DFT results

Within GGA-PBEsol, TcIrSi3 (space group Pbcn, No. 60) (temperature: 300) is found to have an average lattice thermal conductivity of the isotopically pure crystal at 300 K (BTE, PBEsol) of 3.39 W/m-K, a proportion of heat-carrying phonon scattering caused by 4-phonon interactions at 300 K (Peierls-Boltzmann equation, DFT-PBEsol) of 11.0 % and a thermal-conductivity-weighted median phonon mean free path Λ50 at 300 K (Boltzmann transport, PBEsol) of 43.4 nm.